crystal	symmetry	system	functional	remark	E$_{vac}$ − E$_{VBM}$ [eV]
rhombohedral ordered PbS$_{0.8}$Se$_{0.2}$(11-20) surface	R-3m, #166	4.2 Å thick film	MS2	-	4.93
tetragonal scheelite BVO(0 0 1) surface	-	8.7 Å thick film	PBEsol	-	7.15
rhombohedral ordered ZnS$_{0.5}$Se$_{0.5}$(11-20) surface	R3m, #160	7.9 Å thick film	rev-vdW-DF2	-	6.06
pyrite iron(II) disulfide(0 0 1) surface	Pa-3, #205	8.0 Å thick film	PW91	doubtful	4.95
trigonal ordered Mg$_{0.5}$Zn$_{0.5}$O(11-20) surface	P3m1, #156	9.8 Å thick film	PBE0@PBE	-	7.62
SnGeO4	Cmmm	(010) surface, 9.8 Å film	LDA	-	7.49
monoclinic Cl$_2$Hg$_3$O$_2$(0 0 1) surface	P2$_1$/c, #14	6.4 Å thick film	PBE+D4	doubtful: the cells may differ in a second way, such as a distortion that only some of them made, so their differences needn't come from the stated change	6.58
orthorhombic BiClO$_2$Sr(1 0 0) surface	Cmcm, #63	8.5 Å thick film	r²SCAN+D3(BJ)	-	5.99
rhombohedral BiS$_4$SbSn	R3m, #160	2D form, 1L nanosheet	LDA	doubtful	5.74
orthorhombic tin silicide (SnSi$_5$)	Imm2, #44	(0 1 0) facet, 11.9-Å-thick slab passivated with hydrogen	HSE06@PBE	-	4.62
hexagonal molybdenum indium telluride (Mo$_3$InTe$_3$)	P6$_3$/m, #176	(0001) facet, 9.2 Å thick film	HSEsol	-	4.83
delafossite silver aluminum oxide(11-20) surface	R-3m, #166	8.7 Å thick film	PBE	-	5.25